Simulation summary

* 2H-WS2, phosphorus interstitial: DD-RSH-CAM P–S nearest-neighbour bond length for charge 0 1.91 Å, P–S nearest-neighbour bond length for charge -1 1.89 Å
* CdI2-type HfS2, phosphorus dopant on a sulfur site: r2SCAN+rVV10 (remark: this charge state isn't settled) P–S nearest-neighbour bond length for charge +3 2.14 Å, P dopant offset from the lattice site at q = +3 1.69 Å, P–Hf nearest-neighbour bond length for charge 0 2.58 Å, P dopant offset from the lattice site at q = 0 0.06 Å